First-principles data

Compound  Space group  Case  Theory  Remark  Result
Ru₂Pt  Immm  (0 1 0) slab, 5.7 Å thick layer  PBE  -  work function 4.90 eV
Pb₂WO₅  C2/m  -  PBEsol  doubtful: it includes the strain energy of another functional's geometry  energy of formation -1.71 eV per atom
rocksalt HfC  -  Zr dopant on a Hf site, 1 out of 16  optB88-vdW  doubtful: it includes the strain energy of another functional's geometry  substitution energy 0.16 eV
cassiterite (SnO₂)  -  (0 0 1) slab, 8.1 Å thick layer  optB86b-vdW  doubtful: it includes the strain energy of another functional's geometry  surface energy 2.24 J/m²
Fe₂AsI  P-6m2  (11-20) slab, 7.5 Å thick layer  PBE  -  density of states within about 0.2 eV of the Fermi level 0.973 states/eV per atom; spin polarisation near the Fermi level -38.19 %; largest spin moment on one atom 2.440 μB
ordered SnS₀.₅Se₀.₅  P2₁/m  two-dimensional crystal, 2-layer-thick film  LDA  -  ionization potential 4.57 eV
ordered Ga₀.₆Al₀.₄As  Cm  -  PBE+D3(BJ)  -  energy of formation -0.35 eV per atom
Ge₅C  P3m1  (11-20) slab, 7.5 Å thick layer  PBEsol  -  surface energy 0.71 J/m²
TiVTe₄  P2/m  two-dimensional crystal, 2-layer-thick film  rVV10  -  density of states within about 0.2 eV of the Fermi level 0.564 states/eV per atom; spin polarisation near the Fermi level 50.29 %; largest spin moment on one atom 1.353 μB
YCo₂B₂  I4/mmm  (1 0 1) slab, 10.0 Å thick layer  PBE  -  density of states within about 0.2 eV of the Fermi level 0.489 states/eV per atom
ordered GaP₀.₆As₀.₄  R3m  -  PET-MAD-S 1.6 (machine-learned potential)  -  lowest optical phonon at the zone centre (negative if imaginary) 48.07 cm⁻¹
ordered In₀.₂₅Al₀.₇₅N  Cm  (0 1 0) slab, 8.0 Å thick layer  HSE03  -  electron affinity 3.50 eV
Ti₂Co₄AgAl  Cmmm  (1 0 0) slab, 9.1 Å thick layer  PBEsol  -  density of states within about 0.2 eV of the Fermi level 0.659 states/eV per atom
BaPbCaWO6  I-4  -  vdW-DF2  doubtful  hole mass (harmonic mean over directions) 2.866 m_e
In2NP  Pmn21  (100) surface, 5.7 Å film  PET-OMat-S+D3(BJ) (machine-learned potential)  -  surface energy 1.01 J/m²
NaLi5P2  P3m1  (11-20) surface, 4.3 Å film  HSE06  -  electron affinity 1.99 eV